DFT results

We ran r2SCAN meta-GGA on Sr₂AlNbO₆ (No. 123) ((100) biaxial strain, ε = -2%) and found that its volume per atom is 11.7 Å³/atom. We ran DFT-LDA on Ba₂BiTaS₆ (No. 225) and found that its calculated bandgap is 0.88 eV. We ran rigid-ion Morse (force field) on ZnGeO₃ (No. 148) (in the unit cell of ZnSnO₃) and found that its lowest ω_opt(Γ) (< 0 if imaginary) is 88.11 cm⁻¹. We ran r2SCAN+rVV10 on 39R-SiC (R3m) (+2.25% uniaxial strain along [0001]) and found that its m_h* (harmonic average over directions) is 0.675 m₀. In experiments on unstrained SiC (phase not stated), the hole mass is 1 m_e.